Q: What does DFT-r2SCAN give for CaFe3Al9 in C2/m?
A: The elastic constant (C44) is 91.6 GPa, the elastic constant (C55) is 63.7 GPa, the elastic constant (C66) is 70.2 GPa, the elastic constant (C15) is 4.2 GPa, the elastic constant (C25) is -11.7 GPa and the elastic constant (C35) is 2.1 GPa.